orthorhombic Li3Mn5Ni5Ge5 (Pmmn, #59) by DFT-r2SCAN → largest atomic magnetic moment 3.83 μ_B, saturation magnetic polarisation Js 0.00 T, magnitude of the spin polarisation of the Fermi-level density of states 0.00 %, energy change from FM to the most stable non-FM ordering -165 meV per magnetic atom
rhombohedral PbBiFeTiO6 (R3, #146) by r2SCAN+U → largest atomic magnetic moment 3.92 μ_B, saturation magnetic polarisation Js 0.00 T, energy change from FM to the most stable non-FM ordering -11 meV per magnetic atom